DFT results

- rearranged form of fluorinated β-Ga2O3(010), with terminal F and bridging F, recoil ejection of O from the surface, kick 50° from the outward normal at a random open azimuth to the O atom, which has 3 O-Ga bonds to the surface and lies 1.75 Å below the highest atom, 1.37 nm² cell at 0 K, one trajectory after a recoil of 12.45 eV: r2SCAN molecular dynamics gain in potential energy (at 6.87 fs) 2.92 eV, gain in potential energy (at 14.79 fs) 7.67 eV, gain in potential energy (at 25.26 fs) 8.12 eV, gain in potential energy (at 36.03 fs) 9.09 eV, gain in potential energy (at 48.69 fs) 10.41 eV, gain in potential energy (at 66.17 fs) 10.35 eV